DFT-HSE06 predicts that RuCuGa$_2$ (P4/mmm) has a computed E$_{gap}$ of 0.00 eV.